Simulation summary

Compound & Symmetry & System & Method & Calculated smallest direct gap [eV] & observed \\
\hline
HgMg3O4 & Cmmm & -2.25% (100) biaxial strain & HSE06@PBE & 2.532 & - \\
anatase TiO2 & I41/amd & -3% biaxial strain in the (110) plane, other dimensions held & GW (G0W0 from PBE) & 4.052 & unstrained TiO2 (anatase, I41/amd): smallest direct gap = 3.5 eV \\